Calculated properties

r²SCAN gives V4P2O in P-6m2 a density of states within about 0.2 eV of the Fermi level of 1.090 states/eV per atom.
GGA-PBEsol gives ScNbPt2 in Amm2 a density of states within about 0.2 eV of the Fermi level of 0.674 states/eV per atom and a mean Fermi velocity of 3.203 10⁵ m/s.
revPBE predicts that CrWN2 in P-6m2 (-1% biaxial strain in the (0001) plane) has a density of states within about 0.2 eV of the Fermi level of 0.743 states/eV per atom, a mean Fermi velocity of 3.098 10⁵ m/s, a spin polarisation near the Fermi level of 33.45 % and a largest spin moment on one atom of 0.883 μB.
r²SCAN+D3(BJ) gives MgPb in P4/mmm (+2.4% biaxial strain in the (001) plane) a density of states within about 0.2 eV of the Fermi level of 0.403 states/eV per atom, a mean Fermi velocity of 13.22 10⁵ m/s and a mean in-plane stress, positive in tension of 1.959 GPa.
PBE+D3(BJ) predicts that AgSbF2Br2 in P4mm (+1% biaxial strain in the (001) plane, other dimensions held) has a density of states within about 0.2 eV of the Fermi level of 0.067 states/eV per atom, an energy relative to the unstrained cell of 0.884 meV/atom and a mean in-plane stress, positive in tension of 0.846 GPa.
rev-vdW-DF2 gives 1T-iron(II) chloride in P-3m1 a density of states within about 0.2 eV of the Fermi level of 0.805 states/eV per atom, a mean Fermi velocity of 1.482 10⁵ m/s, a spin polarisation near the Fermi level of -100 % and a largest spin moment on one atom of 3.498 μB. As measured, FeCl2 (hexagonal, R-3m) has an ordered moment of 4.4 μB (for Fe, neutron diffraction).
SCAN gives ordered Hf0.5Zr0.5 in Pm-3m a density of states within about 0.2 eV of the Fermi level of 1.693 states/eV per atom, a mean Fermi velocity of 3.993 10⁵ m/s and an energy relative to the CuPt type structure of 74.30 meV/atom.
PBE+SOC gives LiAg in Pm-3m (on the lattice of MgAg) a density of states within about 0.2 eV of the Fermi level of 0.297 states/eV per atom.